Simulation summary

At the the RPA on formation and cohesion (on r2SCAN's orbitals) level, D019 AlTi3 shows a cohesive energy E_coh from ACFDT-RPA of 4.53 eV/atom.

According to the RPA on formation and cohesion (on r2SCAN's orbitals), L21 InNi2Sc has a cohesive energy E_coh from ACFDT-RPA of 4.19 eV/atom.